[rVV10] TiZrVTe₆ [Cm], at the lattice parameters of HfZrVTe₆: magnetic moment = 0.2 μB per atom
[HSE06 hybrid DFT] VPd6Au2 [C2/m], +4.5% shear strain between [001] and [010]: magnetic moment = 0.2 μB per atom
[OFR2] Li₂MoF₆ [P312], (0001) plane strained biaxially by -0.5%: magnetic moment = 0.2 μB per atom
[PBEsol+SOC] NiO [R3̄m], uniaxial [11̄00] strain of +1.5%, laterally clamped: magnetic moment = 0.0 μB per atom
[r2SCAN meta-GGA] Fe₂PdB₂ [P4/mbm]: magnetic moment = 1.0 μB per atom
[r2SCAN meta-GGA] Mn₂FePtNi₂ [P4mm]: magnetic moment = 2.1 μB per atom
[DFT (PBEsol)] Ba₂LaRuO₆ [R3̄], uniaxial [0001] strain of +2%: magnetic moment = 0.3 μB per atom
[r2SCAN+rVV10] CoAgCu₂ [Pmm2]: magnetic moment = 0.5 μB per atom